{"compound": "GaCuK2Cl6", "space_group": "Fm-3m", "method": "DFT (PBEsol)", "remark": "doubtful", "electronic density of states near the Fermi level (within about 0.2 eV) [states/eV per atom]": 0.088}